{"formula": "LaPt4CuGa2", "sg": "R-3m, No. 166", "xc": "BEEF-vdW", "calculated energy band gap [eV]": 0.00}
{"formula": "RhSn4", "sg": "Ccce, No. 68", "xc": "r²SCAN", "calculated energy band gap [eV]": 0.00}